{"compound": "yttrium monosilicide contact to silicon (001), with C segregation", "method": "r²SCAN with HSE06 band edges", "remark": "this method failed its lab check", "electron barrier [eV]": 0.30, "hole barrier [eV]": 0.82}